| compound | case | functional | remark | Ge 2p core-electron binding energy shift ΔCEBE referenced to defect-free bulk (initial-state model, mean of 4 atoms at a distance of 2.4 Å from the defect centre) [eV] | Ge 2p core-electron binding energy shift ΔCEBE referenced to defect-free bulk (initial-state model, mean of 12 atoms at a distance of 4.0 Å from the defect centre) [eV] |
|---|---|---|---|---|---|
| germanium-I | substitutional Tc impurity (Tc(Ge)), using measured cell parameters, net charge -1 | r2SCAN | such values missed their lab check; one k-point can split like atoms by about 0.3 eV | -0.87 | -0.29 |